Formula & Space group & System & Functional & Relaxation volume (216-site supercell) [Å³] & Distance from the defect atom to the nearest Mo atom [Å] & Bader charge of the H defect atom [e] \\
\hline
Mo & Im$\bar{3}$m & H$_{i}$ & r2SCAN meta-GGA & 3.1 & 1.83 & -0.56 \\